Calculated properties

Within PET-OMat-S (machine-learned potential), Ga2Al3N5 in Imm2 (at 5 GPa) is found to have an atomic volume of 11 Å^3/atom. Within PBEsol, V4NiGaC2 in P-6m2 is found to have a DOS within ~0.2 eV of EF of 0.632 states/eV per atom, a shear modulus (VRH average) of 117.0 GPa, a VRH Young's modulus of 296.3 GPa, an elastic modulus C11 of 374.0 GPa, an elastic modulus C12 of 125.7 GPa and an elastic modulus C13 of 134.3 GPa. Ba3Au2Zn2As4 in P-3m1 (+1.5% uniaxial strain along [1-100]) was studied in HSE06, where its theoretical smallest valence-to-conduction band gap at the same k-point equals 0.165 eV, its strain energy equals 1.978 meV per atom and its longitudinal stress in uniaxial tension (+) or compression (−) equals 1.491 GPa. Within MACE-MPA-0 (machine-learned potential), AgCd2GaTe4 in Pmn21 (remark: without LO-TO splitting) is found to have a highest phonon wavenumber at q = 0 (without LO–TO splitting) of 184 1/cm. Within SevenNet-0 (machine-learned potential), LaCu in Cmcm (remark: doubtful: it relaxed to a cell whose proportions differ from the given one's by over 8%) is found to have a lowest zone-center optical phonon frequency (negative if imaginary) of 51.31 1/cm. YSi2 in P6/mmm (+3.6% uniaxial strain along [1-100], other dimensions held) was studied in LDA (remark: doubtful), where its strain energy equals 6.706 meV per atom. HfZrHgIn in I4/mmm (at 15 GPa) was studied in HSE06, where its theoretical band gap Eg equals 0.0 eV. Mg2V2IBr7 in Cm was studied in HSE06+D3(BJ) (remark: not the ground state), where its atomic volume equals 26 Å^3/atom.